Calculated properties

formula  symmetry  system  functional  remark  result
Ge3N4  I-43d  -  SevenNet-0+D3(BJ) (machine-learned potential)  -  lowest optical-branch frequency at the BZ center (negative for an imaginary mode) 132.5 cm⁻¹
HfS8Sn2Zr  Pm  (001) biaxial strain, ε = +2%  PET-OMAD-S+D3(BJ) (machine-learned potential)  -  cell volume per atom 21.4 Å³/atom
3C-SiC  F-43m  +2.4% uniaxial strain along [001]  RPBE  -  strain-induced change in total energy 6.062 meV/atom; uniaxial stress σ (positive in tension) 7.851 GPa
GeHf2O8Zr  I-42m  -  MACE-MPA-0 (machine-learned potential)  -  formation energy per atom -3.19 eV per atom
SrHfZn2  P4/mmm  -1% uniaxial strain along [001]  PBE  -  cell length a 3.491 Å; cell parameter along the c axis 7.377 Å; theoretical density 7.330 g/cm3; average nearest-neighbor distance 2.981 Å; smallest first-neighbour distance of zinc 2.866 Å; distance from zinc to the furthest atom in its first coordination sphere 2.910 Å
C7Ge  P-43m  -  PBEsol  -  cell volume per atom 7.1 Å³/atom
Hf2N  P4_2/mnm  -  LAK  doubtful: it includes the strain energy of another functional's geometry  formation energy per atom -1.28 eV per atom
Li2V3TeO8  P63mc  -  PBE+U  -  cell volume per atom 11.2 Å³/atom
FeMnPd9Pt  P3m1  -  PET-OMat-S (machine-learned potential)  -  elastic constant C44 45.62 GPa; polycrystalline Poisson's ratio ν (Hill average) 0.336; longitudinal wave velocity of the polycrystalline aggregate 4.380 km/s; polycrystalline transverse sound velocity 2.176 km/s; Debye temperature from elastic constants 294.5 K
ScCl3  -  sheet, on the lattice of FeCl3  LDA+U  -  electron affinity 4.66 eV
Ga2InO6Sc  P-3m1  (0001) biaxial strain, ε = -2%  PBEsol  -  calculated Eg (direct) 2.410 eV
Al3AsB3N5  P3m1  -  rev-vdW-DF2  doubtful: the cells may differ in a second way, such as a distortion that only some of them made, so their differences needn't come from the stated change  cell volume per atom 10.4 Å³/atom
ordered Ga0.75Al0.25As  P3m1  under an applied pressure of 4 GPa  PBE  -  conduction-band effective mass 0.06 m₀
F3In2La2N3  Pm  -  r2SCAN  -  first-shell ⟨d⟩ at the In site 2.533 Å
CuInO6Si2  C2/c  -  PBE  -  cell volume per atom 14.9 Å³/atom
Cd6S2Se3Te  C2  -  PET-OMAD-S (machine-learned potential)  without LO-TO splitting  highest optical phonon frequency at Γ 270 cm⁻¹
CrFeO4Sr  Cmc2_1  -  r2SCAN  -  magnetization M 0.00 μ_B/atom
KMnMo2O8  C2/m  -  PBE+U  -  magnetization M 0.00 μ_B/atom
WMoSe4  -  sheet, +2% biaxial strain in its plane  PBEsol  -  lowest optical-branch frequency at the BZ center (negative for an imaginary mode) 97.91 cm⁻¹
CNNb2  P4/mmm  -  vdW-DF-cx  -  N(E) within ~0.4 eV of EF 0.413 states/eV per atom
Sn3Ge3N8  R3  -  PET-OMat-S (machine-learned potential)  -  elastic constant C44 51.28 GPa
AlGaInP3  P3m1  -  PBE  -  directionally averaged hole effective mass (harmonic mean) 0.248 m₀
rock-salt BrCs  -  -  PET-MAD-S 1.6 (machine-learned potential)  -  cell volume per atom 48.9 Å³/atom
CoPd3Pt4Si8  Pm  under uniaxial strain of +3.6% in the [100] direction  r2SCAN  -  N(E) within ~0.4 eV of EF 0.251 states/eV per atom; strain-induced change in total energy 10.61 meV/atom; uniaxial stress σ (positive in tension) 6.322 GPa
GeSb2Te4  -  two-dimensional structure  HSE06@PBE  doubtful  electron affinity 4.47 eV
AsSSe2Tl3  Cm  under uniaxial strain of +0.8% in the [001] direction  PBE0@PBE  -  calculated energy gap 2.13 eV
LiZrNbAg  Pmm2  -  PBE  -  lowest optical-branch frequency at the BZ center (negative for an imaginary mode) 28.21 cm⁻¹
CdSSeZn  P3m1  (0001) biaxial strain, ε = -1.2%  PBE  -  cell volume per atom 24.4 Å³/atom
ordered Sn0.5Ge0.5  I-4m2  (001) biaxial strain, ε = +1.6%  r2SCAN  -  cell volume per atom 29.4 Å³/atom
CdMgSSe  R3m  -  LDA  -  cell volume per atom 19.5 Å³/atom
h-BN  P63/mmc  -  GFN1-xTB (tight binding)  -  lowest optical-branch frequency at the BZ center (negative for an imaginary mode) 18.36 cm⁻¹
AgAl2SbSn2  P-6m2  -  PET-OMat-S (machine-learned potential)  -  elastic constant C44 12.73 GPa; polycrystalline Poisson's ratio ν (Hill average) 0.439; longitudinal wave velocity of the polycrystalline aggregate 3.155 km/s; polycrystalline transverse sound velocity 1.040 km/s; Debye temperature from elastic constants 123.7 K